Calculated properties

At the r2SCAN meta-GGA level, ZrTi3Mo4Si8 (zirconium titanium molybdenum silicide) in C2 shows a DOS near EF (about ±0.4 eV) of 0.536 states/eV per atom.
According to DFT (PBE), YNbN2S in P-6m2 (remark: doubtful: it includes the strain energy of another functional's geometry) has a formation energy of -1.4 eV/atom.
At the AM05 level, a neutral Ti vacancy (site 2 of 2) in ZrTi3O8 in C222 (36-atom cell) shows a largest single-site spin moment (m_max) of 0.934 Bohr magnetons.
According to PET-MAD-S 1.6 (machine-learned potential), the neutral V_Al defect (next to 6 Al and 6 Cu) in eta2-AlCu in C2/m (30-atom cell, Cu-rich) has an E_f of 0.8 eV.
According to PBEsol+D3(BJ), Cl substituting for O (4-fold site) in Na2Zn2O3 in P43212 (1 in 12) (remark: doubtful: it includes the strain energy of another functional's geometry) has a substitutional energy of 2.1 eV.
At the DFT (PBE) level, VTaSe4 (vanadium tantalum selenide) in Cmmm shows an a-axis lattice constant of 8.665 Å, a lattice constant b of 8.858 Å, a cell length c of 3.572 Å, a mass density of 6.636 g/cm³, a mean distance to the closest neighbouring atom of 2.515 Å and a minimum nearest-neighbour distance of 2.477 Å.
At the DFT-LDA level, YSc2In2N5 (yttrium scandium indium nitride) in Imm2 (remark: doubtful) shows a CBM effective mass of 0.86 mₑ.
According to DFT (PBE), Zr2Hf4C5N in C2 has an atomic volume of 13 Å3/atom.
At the DFT (PBE) level, the In_Si defect (site 3 of 5) in SiGe in Cm (1 in 15) shows an a-axis lattice constant of 13.26 Å, a lattice constant b of 3.986 Å, a cell length c of 9.780 Å, an average nearest-neighbor distance at the 4-coordinate dopant site of 2.571 Å and a change in average atomic volume of 2.094 %.
At the r2SCAN meta-GGA level, LaLuS3 in P21/m shows a calculated VBM–CBM gap of 2.3 eV.
At the DFT (PBE) level, the GeSi2C2Sn (11-20) surface in P3m1 (3.5 Å film) shows an ionization potential (IP) of 4.6 eV.
According to r2SCAN+D3(BJ), Hg3Zn3Se3Te2S in P31m has a CBM effective mass of 0.05 mₑ.